crystal & symmetry & system & functional & remark & result \\
\hline
α-quartz SiO2 & P3221, trigonal & P_Si–B_Si pair, charge 0, atom: O with 1 P at 1.46 Å, 1.5 Å from the defect & HSE06 ΔSCF on r2SCAN geometries & such values missed their lab check & change in oxygen 1s binding energy from its perfect-crystal value -1.34 eV \\
a-In–Ga–Zn–O with cation ratio In:Ga:Zn = 5:1:6 & - & O atom (neighbours Zn at 2.00 Å (which has 3 O), In at 2.09 Å (5 O), Zn at 2.17 Å (5 O), Zn at 2.19 Å (4 O); 2.9 Å from the defect) at an O vacancy (charge 0; the missing O was bonded to 2 In and 2 Zn; nearest metals In at 1.6 Å, Zn at 1.8 Å, Zn at 2.1 Å, In at 2.3 Å and Ga at 3.7 Å) & HSE06 ΔSCF on r2SCAN geometries & not checked against measurements; a learned potential made the glass & XPS chemical shift ΔE_b of the O 1s level relative to its mean in the defect-free film -0.33 eV \\
clean Ru(0001) surface & - & F atom (bonded to W; F-W 1.86 Å) of intact adsorbed WF6, adsorbed at a surface density of 0.99 × 10¹⁴ per cm² & r2SCAN ΔSCF on r2SCAN+rVV10 geometries & not checked against measurements & F 1s BE shift (after adding the work function of the surface without adsorbates, reference: F attached to W in WF6 vapor) -4.50 eV; F 1s CLS in the initial-state approximation, relative to F bonded to W in gas-phase WF6, after addition of the adsorbate-free slab's work function -1.77 eV; final-state contribution to the F 1s core-level shift relative to F bonded to W in gas-phase WF6, with the work function of the adsorbate-free surface added -2.73 eV \\
vacuum-separated ZrO2 (110) slab containing 8 cation layers and constructed from the monoclinic structure (space group P21/c) & - & HF uptake: 3 per 39 Å² per face & r2SCAN+rVV10 & not checked against measurements & Δd_1,2/d_bulk (cation layers counted from the surface, average of both surfaces) 4.4 %; Δd_2,3/d_bulk (cation layers counted from the surface, average of both surfaces) -2.4 %; Δd_3,4/d_bulk (cation layers counted from the surface, average of both surfaces) 2.5 %; Δd_4,5/d_bulk (cation layers counted from the surface, average of both surfaces) -1.3 % \\
tetragonal PbTiO3 & P4mm & Cl on O's site, on the 1b site with 1 Ti neighbours at a mean 1.76 Å & HSE06 & a further charge may be stable; this method missed its lab check & highest stable charge q 1 e; lowest thermodynamically stable charge state 0.00 e \\
the gas-phase dissociative electron attachment e⁻ + CuHF → CuF⁻ + H & - & - & B2GP-PLYP-D3(BJ)//ωB97X-D3(BJ) & not checked against measurements & 0 K thermochemical limit for the reaction 0.05 eV \\
a single Pt adatom on Pt(110)-(1×2), with missing rows & - & - & transition-state theory on PBEsol with r2SCAN+rVV10's prefactor & the same calculation in r2SCAN+rVV10 missed its lab check on barriers & hop frequency per pathway in the easiest direction at 25 °C 4.4e-08 s⁻¹; hop frequency per pathway in the easiest direction at 100 °C 0.00042 s⁻¹; hop frequency per pathway in the easiest direction at 250 °C 15 s⁻¹; hop frequency per pathway in the easiest direction at 400 °C 4800 s⁻¹ \\
solid Hf(C13H21)(C7H7) (C13H21 has SMILES CC(C)(C)c1cc[c-](C(C)(C)C)c1, C7H7 has SMILES C1=CC=C[CH-]C=C1) & - & molecular crystal, space group P21/c, 4 formula units per primitive cell, hypothetical packing copied from the Zr analogue & rev-vdW-DF2 & - & mass density 1.747 g/cc; lattice parameter along the unique axis 9.881 Å \\
gas-phase ion-pair dissociation e⁻ + NiO2 → NiO⁺ + O⁻ + e⁻ & - & - & r2SCAN-D4//ωB97X-D3(BJ) & not checked against measurements; a ground state's spin is unsure & 0 K thermochemical limit for the reaction 10.98 eV \\
amorphous HfO2 with 6.7 OH/nm² & - & HfCl4 adsorbed on a full inhibitor layer of aniline (bound by aniline + OH* → C6H6N* + H2O; 4.2 per nm²), less one molecule per cell,, surface cell area 1.19 nm², p = 10 Pa & transition-state theory on ωB97M-V//r2SCAN+rVV10 & not checked against measurements; it binds more strongly between the inhibitors; one patch of a glass that a learned potential made; rates may be too high at low temperature; with estimated vibrations & log10 of the equilibrium fractional coverage by the intact molecule at 250 °C, ignoring reactions -5.5 \\
AlAs & F-43m & shifted antiphase boundary on (110), after sliding sideways from the ideal structure, repeated every 30 Å & TASK on r2SCAN geometries & not checked against measurements & computed E_g without the fault 2.463 eV \\
amorphous InGaO_x (In/Ga = 3/1) & - & In atom (bonded to 6 O at 2.06 to 2.45 Å), pristine, quenched model 2 & LAK on r2SCAN geometries & such values missed their lab check, which had only other elements; a learned potential made the glass & ¹¹⁵In nuclear quadrupole coupling constant (C_Q) -199 MHz \\
F-Si(100) surface (2×1, 1 F on each dimer atom) & - & etch step (*Si)2(*SiF)SiF + F2(g) → (*Si)2SiF2 + *SiF2 (F2 breaking the Si-Si dimer bond; biaxially strained by -2%), in-plane cell area of 1.14 nm² & r2SCAN+rVV10 & - & ΔZPE of reaction, from isolated reactants to product 0.09 eV \\
the reaction SiF2I2* → SiF2I* + I* on Si-terminated IrSi(011) (axes b < a < c) & - & - & harmonic transition-state theory on r2SCAN+rVV10//rev-vdW-DF2 & the same calculation in rev-vdW-DF2 missed its lab check on barriers & log10(k_1/s⁻¹), forward step, T = 200 °C 10.2; log10(k_1/s⁻¹), forward step, T = 300 °C 10.7; log10(k_1/s⁻¹), forward step, T = 400 °C 11.0; log10 of the reverse rate constant in s⁻¹ at 300 °C, per site at unit coverages -7.7; reactive sticking coefficient at 300 °C (log10) -0.6 \\
(111) face of TiN with a full O adlayer, one-third H-capped, occupying the positions of the missing next N layer & - & S atom (in F4S, which has no bond to the surface; bonded to 4 F) of reacted SF6 (split into F4S (with no bond to the surface) and 2 × F (on Ti)), adsorbed at a surface density of 1.08 × 10¹⁴ per cm² & r2SCAN+rVV10 & an idealized termination; other products may be lower & smallest bond length d(S–F) 1.56 Å; maximum S–F bond length 1.76 Å; height above the topmost non-hydrogen atom of the adsorbate-free surface 2.5 Å \\
the aqueous cleavage of the Si-O bond of Si(OH)2F-OSiH3 (a cluster model of SiO2) by acid hydrolysis with H3O⁺ & - & 2 further explicit waters, etchant at 1 mol/L, associative path & ωB97M-V/SMD//B3LYP-D4 & this method missed its lab check; probably too high, as the hydronium must stay beside the bond & complexation free energy at 25 °C (reactant complex minus separated reactants) 24.2 kJ/mol; G(TS1) − G(separated reactants) for Si–O bond formation with H transfer at 25 °C 78.3 kJ/mol; ΔG for forming the first intermediate, an adduct, from the separate reactants at 25 °C 76.3 kJ/mol; relative Gibbs energy of the adduct INT2 (25 °C, separated reactants as zero) 74.9 kJ/mol; ΔG‡ for Si-O bond cleavage via TS3 measured from the separated reactants at 25 °C 75.0 kJ/mol; Gibbs free energy change from the separated reactants to the product complex at 25 °C 48.2 kJ/mol \\
amorphous InGaZnO4 (cooled at 3 K/ps) & - & O atom (bonded to 2 In, 1 Ga and 1 Zn; 3.24 Å from the defect) at interstitial H (charge -1; as H on metal; nearest metals Zn at 1.5 Å, Ga at 2.5 Å, Ga at 2.7 Å, In at 2.9 Å and Ga at 3.0 Å) & r2SCAN & not checked against measurements; a learned potential made the glass; usually not the lowest form at this charge; includes a lasting rearrangement of the glass; without the cell's charged background, about 0.2 eV higher per unit of positive charge; with the core hole its sign may differ & O 1s binding energy shift in the initial-state approximation, relative to the O mean in the pristine film -0.05 eV; initial-state chemical shift of the O 1s XPS binding energy from the same atom's defect-free value -0.02 eV \\
a-In–Ga–Zn–O with cation ratio In:Ga:Zn = 3:1:2 & - & In atom (with a share of the trapped electrons; neighbours O at 2.05, 2.08, 2.27, 2.33 and 2.59 Å; nearest metal In at 2.82 Å; 3.59 Å from the defect) at interstitial H (charge -1; as a hydroxyl; nearest metals Zn at 2.2 Å, In at 2.5 Å, In at 2.7 Å, Ga at 3.3 Å and Ga at 3.3 Å) & r2SCAN ΔSCF & not checked against measurements; a learned potential made the glass; the structure isn't a minimum in HSE06; it may ionize in a larger cell; metals trap two of the electrons, and in HSE06 such forms are almost never as stable as charge +1; includes a lasting rearrangement of the glass; without the cell's charged background, about 0.2 eV higher per unit of positive charge & XPS chemical shift ΔE_b of the In 3d level relative to its mean in the defect-free film -0.16 eV \\
adsorbed CH2CHC on the Si termination of C49-TiSi2(021) (indexed with a < c < b) & - & - & RPBE//rev-vdW-DF2 & the same calculation in rev-vdW-DF2 missed its lab check & formation energy w.r.t. CH4(g) + H2(g) 3.95 eV \\
SiF(CH3)2(a) → Si(CH3)2(a) + F(a) on the Ir(111) facet & - & - & r2SCAN+rVV10//rev-vdW-DF2 & the same calculation in rev-vdW-DF2 missed its lab check & reaction barrier measured from the adsorbed reactant 1.29 eV \\
Zr-doped rutile TiO2 (1 Zr replacing Ti in 16 formula units) & - & stress-free, space group Fmmm, the ideal rutile cell's axes a ≤ b, single domain at 0 K and fixed strain & LDA & the same calculation in r2SCAN+rVV10 missed its lab check; functionals disagree over twofold along one direction; functionals disagree on whether it's polar; undoped rutile TiO2 comes out much too soft & avg. static dielectric constant κ 393; static dielectric constant along a 287; static permittivity ε_b 287; static ε_r along c 610 \\
the reaction Rh(C2H5)(CO)2* + H* → Rh(CO)2* + C2H6* on Rh(111) & - & - & harmonic transition-state theory on RPBE//rev-vdW-DF2 & - & log10(k_f/s⁻¹) at 200 °C, per site at unit coverages 6.3; log10(k_f/s⁻¹) at 300 °C, per site at unit coverages 7.9; log10(k_f/s⁻¹) at 400 °C, per site at unit coverages 8.9; log10 of the reverse rate constant in s⁻¹ at 300 °C, per site at unit coverages 5.6 \\
polar orthorhombic (Pca2_1) ZrO2, Y on 12.5% of cation sites, Ti on 6.25% of cation sites, compensating O vacancies on 3.12% of O sites & - & fully relaxed Zr26Y4Ti2O62 supercell, one special quasi-random structure & PBEsol & not checked against measurements; the polar phase is strongly distorted & mean optical dielectric constant 5.41 \\
2H-MoSe2 & P63/mmc, hexagonal & F_i defect & r2SCAN+rVV10 with HSE06 band edges & a lower state may be missing & highest stable charge q 0.00 e; lowest thermodynamically stable charge state -1 e \\
fourth intermediate in the aqueous oxidation of the Ge-Te bond of GeH2(OH)-TeGeH3 (a cluster model of GeTe) by H2O2 & - & 3 further explicit waters, etchant at 1 mol/L, multistep oxidation; at this point: with the bond whole after the oxidant has split & ωB97M-V/SMD//B3LYP-D4 & - & Wiberg bond index of the Ge–Te bond to the leaving group 0.86; q_IAO(central Ge) 0.79 e; leaving-tellurium IAO charge 0.92 e \\
the reaction Mo(CO)6(g) + 3 O2(g) → Mo(s) + 6 CO2(g) & - & - & ωB97M(2) with measured sublimation enthalpies & the same calculation in ωB97M-V missed its lab check & reaction enthalpy at 298 K -14.39 eV \\
4-atom Ru cluster on the bare AlN(10-10) surface & - & unreacted on the surface & PBEsol & the same calculation in r2SCAN+rVV10 missed its lab check; a larger cell may hold a lower, longer shape; its magnetic state differs between methods & energy of the heaped or upright form less the flat-lying form 0.52 eV \\
SiBr4 on clean α-Al2O3(0001) & - & coverage 0.73 per nm², reacted: split into SiBr3 (on Al and O) and Br (on Al), 1 Br-Si bond opened & RPBE-D3//r2SCAN+rVV10 & not checked against measurements; other products may be lower & reactive adsorption energy from the gas (negative if exothermic) -3.46 eV \\
NH3* + F* → NH2* + HF* step on the (111) surface of NiSi with mixed Ni/Si termination & - & - & rev-vdW-DF2 & this method missed its lab check; the top lies below the separated reactants or products & activation energy E_a (reference: reactants adsorbed separately) 1.45 eV \\
wz-AlN with Sc on 41.7% of all cation sites, ordered into alternate cation layers along c & - & Al28Sc20N48 supercell, cell shape and volume relaxed to zero stress & HSE06 & the same calculation in r2SCAN+rVV10 missed its lab check & ε_∞ perpendicular to c 4.95; optical dielectric constant along the c-axis 4.98 \\
4H-SiC & - & W_Si defect, 1×10²⁰ cm⁻³ defects of charge +2 on quasi-cubic Si sites of the 4H lattice, mean over crystal directions, ignoring scattering by free carriers & PBEsol (partly with r2SCAN force constants) + T-matrix and Boltzmann transport & the same calculation in r2SCAN missed its lab check on dopants that give free carriers; the defect's scattering is probably a little low; from a small supercell, whose images affect the defect strongly & κ_L at 200 K 161 W/(m·K); κ_L at 400 K 95.4 W/(m·K); κ_L at 600 K 70.6 W/(m·K) \\
free pair of neutral scandium and palladium atoms & - & lowest-energy electronic solution found, head-on encounter, energy as E_CM & scalar-relativistic r2SCAN & not checked against measurements & closest-approach distance at 1000 eV 0.591 Å; closest-approach distance at 3000 eV 0.4051 Å \\